Calculated properties

formula, space group, case, functional, remark, result
stibnite Sb2S3, Pnma, "germanium substituting for antimony (GeSb), on the 4c site with 5 S neighbours at a mean 2.70 Å", r2SCAN+rVV10 with HSE06 band edges, this method missed its lab check, highest stable defect charge state 1 e; q_min (lowest stable charge state) -1 e
rock-salt PbSe, Fm-3m, antimony substituting for lead (SbPb), r2SCAN+rVV10 with HSE06 band edges, a further charge may be stable; this method missed its lab check, highest stable defect charge state 1 e; q_min (lowest stable charge state) 0.00 e
MgZn7Se8, F-43m, "interstitial F, an ordered alloy", r2SCAN with HSE06 band edges, a lower state may be missing, highest stable defect charge state 1 e; q_min (lowest stable charge state) -1 e
monoclinic HfO2, P21/c, rhodium substituting for hafnium (RhHf), r2SCAN with HSE06 band edges, the carriers may be the host's own; a charge may not be stable; a further charge may be stable, highest stable defect charge state 2 e
cubic ordered AlSb0.75As0.25, P-43m, "nickel substituting for aluminum (NiAl), an ordered alloy", DD-RSH-CAM, this method missed its lab check, highest stable defect charge state 0.00 e; q_min (lowest stable charge state) -1 e
galena (PbS), Fm-3m, oxygen interstitial defect (O(i)), r2SCAN+rVV10 with HSE06 band edges, a further charge may be stable; a lower state may be missing; this method missed its lab check, highest stable defect charge state 0.00 e; q_min (lowest stable charge state) -2 e
tetragonal ordered Ga0.5Al0.5Sb, P-4m2, "copper interstitial defect (Cu(i)), an ordered alloy", DD-RSH-CAM, a lower state may be missing; this method missed its lab check, highest stable defect charge state 1 e; q_min (lowest stable charge state) 0.00 e
α-quartz SiO2, -, silver substituting for silicon (AgSi), HSE06, a further charge may be stable; the carriers may be the host's own; a charge may not be stable, highest stable defect charge state 3 e